Calculated properties

Task: estimate the r2SCAN result for Co replacing Si at a (011) twin boundary in NiSi (MnP-type) (3.01 solute atoms per nm²) (remark: the solute's site lies off the boundary plane).
Answer: closest Co-Ni approach 2.40 Å, closest Co-Si approach 2.44 Å, Bader charge of the Co solute 0.23 e, extra boundary-normal displacement of the grains compared with the clean boundary (positive = expansion) -0.06 Å and m_Co, magnetic moment of the Co solute 1.88 Bohr magnetons